Task: estimate the PBEsol result for Co2PdPt [C2/m, no. 12].
Answer: net magnetic moment 1.1 μB per atom

Q: What does r²SCAN give for FeMnNi3Pd3 [Pmmm, no. 47]?
A: The net magnetic moment is 1.3 μB per atom.

Task: estimate the WC result for SnTe4V [P-3m1, no. 164].
Answer: net magnetic moment 0.2 μB per atom

Task: estimate the vdW-DF-C09 result for Mn3CuAu2Sn2 [Amm2].
Answer: net magnetic moment 1.2 μB per atom